Calculated properties

## Te₄S (P3₂21)
r2SCAN results
hole mass in the heaviest direction: 0.61 mₑ
holes' distance to the next band at their edge: 0.30 eV
electrons' least distance to the next band, among the states near their edge: 0.00 eV
holes' least distance to the next band, among the states near their edge: 0.00 eV
complexity factor of the holes: 18.4

## InGaS₃ (R3m)
r²SCAN+rVV10 results
hole mass in the heaviest direction: 18.75 mₑ
holes' distance to the next band at their edge: 0.21 eV
electrons' least distance to the next band, among the states near their edge: 2.11 eV
holes' least distance to the next band, among the states near their edge: 0.00 eV
distance from the electrons' edge to the other spin's: 0.00 eV
distance from the holes' edge to the other spin's: 0.00 eV